Within rev-vdW-DF2, Pt₂ZrHf₂Se₁₀ in Cm is found to have an energy of mixing ΔE_mix (reference states: Hf₃Pt₂Se₁₀ and Zr₃Pt₂Se₁₀, both in space group C2/m) of -0.307 meV per atom.